First-principles data

(101)-oriented alpha-cristobalite SiO$_{2}$ with 4.9 Q3 Si-OH surface sites per nm², band of the B-O stretch of OH bonded to B (mixed with the B-O stretch of O bonded to B and Si; one mode per cell) at the reacting site after the step B-O-H* + Hf(NMe2)4 → B-O-Hf(NMe2)3* + HNMe2 (earlier: BCl3 binds at O-H and loses Cl as HCl, then H2O replaces the grafted group's Cl with OH, releasing HCl (twice)), slab model with a cell area of 1.6 nm² by r2SCAN+rVV10 (remark: not checked against measurements; the product may have lower forms) → out-of-plane IR intensity per cell 80 km/mol
bare (0001)-oriented Ru, band of the symmetric Ru-F stretch of F bonded to three Ru (one mode per cell) at the reacting site before the step WF5* → WF4* + F* (earlier: WF6 dissociates at its bond to F), slab model with a cell area of 1.0 nm² by rev-vdW-DF2 (remark: not checked against measurements) → out-of-plane IR intensity per cell 5.1 km/mol